At the r2SCAN+rVV10//rev-vdW-DF2 level, the formation of CH₂CH₂I* and H* from CH₃CH₂I* on the Ir(111) slab with Cp preadsorbed at a surface density of 1.9 nm⁻² (cell cross-section 1.61 nm^2) (remark: the same calculation in rev-vdW-DF2 missed its lab check on clean surfaces' barriers; the layer has a lower arrangement that the search missed; any barrier to entering the layer is left out; further bonds break past the saddle) shows a TS energy vs. gas-phase reactant of -0.86 eV.
At the r2SCAN ΔSCF on r2SCAN+rVV10 geometries level, a Cl atom (in Cl4Ta; bonded to Ta, and to Co of the surface; one of 2 alike) of the adsorbed product of the step TaCl5 → TaCl4* + Cl* on bare Co(0001) (coverage 1.19 per nm²) (remark: not checked against measurements; the product may have lower forms) shows a ΔE_B(Cl 2p3/2) + Φ(adsorbate-free surface), relative to the average over 5 Cl bonded to Ta in gaseous TaCl₅ of -2.20 eV, an initial-state part of the Cl 2p3/2 shift (relative to Cl bonded to Ta in gaseous TaCl5, a mean over 5 such atoms, after adding the adsorbate-free surface's work function) of 0.09 eV and a final-state (screening) part of the Cl 2p3/2 shift (relative to Cl bonded to Ta in gaseous TaCl5, a mean over 5 such atoms, after adding the adsorbate-free surface's work function) of -2.29 eV.
According to HSE06, La on the Hf site paired with Nb on the Hf site in m-hafnium oxide (charge +2, spin 1, about C1 symmetry, nucleus: Nb with 7 O at 1.87 to 2.27 Å, part of the defect, 7.77 Å from the atom with the most spin) (remark: not checked against measurements; the sign means little, as η is near 1) has a nuclear quadrupole coupling constant for niobium-93 of 74.2 MHz and a quadrupolar asymmetry parameter η_Q of 0.93.
According to rev-vdW-DF2, SiH₂I₂(ads) on TiSi₂(111) (C54 phase, Si-terminated, precovered with N(CH₃)₂ at 3.7 × 10¹⁴ cm⁻²) (cell cross-section 1.36 nm^2) (remark: this method missed its lab check on clean surfaces; it may split as it lands; a pose with a barely broken bond is lower; an adsorbed state may be short-lived; it binds differently on the clean surface) has an adsorption energy penalty vs. the clean surface (positive = weaker binding) of 0.08 eV.
According to PBEsol on r2SCAN geometries, interstitial Rh in amorphous Ta₃₆Si₁₄N₅₀ (relaxation started from the biggest holes in the network, averaged over sites) (remark: not checked against measurements; a learned potential made the glass; the glass settled further at some sites; an estimate, as the glass settled further at some sites) has a solution energy referenced to bulk Rh of -0.17 eV.
According to LAK on r2SCAN geometries, an O atom (bonded to 1 In, 1 Ga and 1 Zn; 2.83 Å from the defect) at interstitial H (charge -1; as a hydroxyl; nearest metals Ga at 2.3 Å, Zn at 2.4 Å, In at 3.0 Å, Ga at 3.1 Å and In at 3.1 Å) in amorphous In-Ga-Zn-O (In:Ga:Zn = 1:1:2) (remark: such values missed their lab check; a learned potential made the glass; it may ionize in a larger cell; metals trap two of the electrons, and in HSE06 such forms are almost never as stable as charge +1) has an oxygen-17 quadrupolar coupling C_Q of 4.96 MHz.
At the r2SCAN+rVV10 level, diamond(111), with one H on each top C atom, after adsorbing 1.1 HCl per nm² (0.88 nm² cell) (remark: a rebuilt layer, which a real surface needn't reach; this method missed its lab check on level shifts) shows an E_vac(modified) − E_vac(unmodified), each relative to the potential deep in the slab of 0.37 eV.
According to PBEsol on HSE06 geometries, P on the Si site paired with Sc on the Si site in 4H-silicon carbide (4H polytype, charge +1, spin 1/2, on the quasi-cubic site of Si and the quasi-cubic site of Si, about C1 symmetry, nucleus: C with 3 Si at 1.86 to 1.88 Å and 1 Sc at 2.15 Å, with the most spin) has an A_iso(¹³C) of 31.2 MHz, a dipolar part of the ¹³C hyperfine interaction, (A∥ − A_iso)/2 of 31.5 MHz and a Voronoi spin population of the atom of 0.331 electrons.
According to r2SCAN+rVV10, HfO₂ + 6.25 at.% La + 6.25 at.% Ta (cation basis), orthorhombic Pbca, antipolar (epitaxially strained to the (001) plane of the polar phase at +2% biaxial strain, in its own lowest-energy orientation, single Hf₂₈La₂Ta₂O₆₄ SQS) (remark: not checked against measurements) has a relative energy with respect to the ferroelectric Pca2_1 film of -20.8 meV per formula unit.
At the HSE06 level, an O vacancy with added F near the interface of Al2O3 on In-terminated InP(001) (0.1 Å into the amorphous Al2O3 from interface 1, the upper cation-terminated (001) face of InP against Al2O3) (remark: one site in one model) shows a M_tot (spin) for charge state -1 of 0.00 Bohr magnetons, a d(F–Al), shortest bond of the F atom, q = -1 of 1.725 angstrom and an IAO charge on the fluorine atom (q = -1) of -0.51 e.
According to LAK on r2SCAN geometries, an O atom (bonded to 1 In and 2 Ga at 1.83 to 2.18 Å) in amorphous In-Ga-Zn-O (In:Ga:Zn = 1:1:4) (pristine, quenched model 6) (remark: such values missed their lab check; a learned potential made the glass) has an oxygen-17 quadrupolar coupling C_Q of 3.99 MHz.
According to ωB97M-V//ωB97X-D3(BJ), the gas-phase ion-pair formation e⁻ + ReO2(NMe2) → ReO2⁻ + NMe2⁺ (rearranged) + e⁻ (remark: not checked against measurements) has an E_th (thermochemical, 0 K) of 7.60 eV.
At the optB86b-vdW on r2SCAN geometries level, W diffusion by exchange with a vacancy in orthorhombic IrSi (iridium monosilicide) [Pnma] (Ir-site species + V_Ir pair, cell setting with b < a < c) (remark: not checked against measurements; a lower path may be missing; activation energies built on it missed their lab check) shows a diffusion barrier along [010] of 3.12 eV, an upper bound on E_m for in-plane migration in (100) of 3.12 eV, an upper limit on the migration energy for diffusion in all three dimensions of 3.24 eV and a highest saddle-point energy for solute jumps, relative to the most stable solute–vacancy pair of 3.12 eV.
According to HSE06, Nb on the In site in cubic ordered In₀.₇₅Al₀.₂₅As [P4̄3m] (atomically ordered alloy) has a d_min(Nb–As), q = +2 of 2.49 angstrom and a Nb dopant offset from the lattice site at q = +2 of 0.02 angstrom.
At the r2SCAN+rVV10 level, XeF₂ on fluorinated anatase-phase TiO₂(101) with terminal and bridging F densities of 5.2 and 5.2 nm⁻² (molecularly adsorbed at 0.86 per nm²) shows a deformation energy of the substrate of 0.05 eV, a deformation energy of the adsorbate of 0.01 eV, an adsorbate-surface interaction energy E_int at the adsorbed geometry of -0.42 eV, a dispersion component of the adsorption energy from the nonlocal correlation functional of -0.19 eV, a change in zero-point energy upon adsorption of 0.01 eV and a highest harmonic wavenumber of the adsorbate of 547 cm-1.
At the PBEsol on HSE06 geometries level, S on the N site paired with Zn on the Al site in wurtzite aluminum nitride [P6₃mc] (charge +1, spin 1/2, about Cs symmetry, nucleus: Zn with 3 N at 1.91 to 2.14 Å and 1 S at 2.23 Å, part of the defect, 2.14 Å from the atom with the most spin) (remark: the isotropic part lacks core polarization) shows an a_iso(⁶⁷Zn) of -20.0 MHz and an axial hyperfine parameter b(⁶⁷Zn) (where A∥ = a + 2b) of 7.59 MHz.